Simulation summary

Crystal  Symmetry  Method  Remark  Maximum on-site magnetic moment [Bohr magnetons]  Magnetic polarization J [T]  Magnitude of the spin polarisation P at the Fermi energy [%]  Energy change from FM to the most stable non-FM ordering [meV per magnetic atom]
Co8NiCu6 intermetallic  P-3m1, #164  r²SCAN  the magnetic order is undecided  1.96  1.08  54  0.0